the gas-phase dissociative electron attachment e⁻ + nPrSH → C2H5 + CH2SH⁻, parent molecule: 1-propanethiol / B2GP-PLYP-D3(BJ)//ωB97X-D3(BJ) (remark: not checked against measurements) / minimum energy thermochemically required for the reaction at 0 K: 2.93 eV
dissociative electron ionisation of isolated B(SH)3 (products: B(SH)2, SH⁺, 2 e⁻) / PBE0-D3(BJ)//ωB97X-D3(BJ) (remark: not checked against measurements) / minimum energy thermochemically required for the reaction at 0 K: 14.58 eV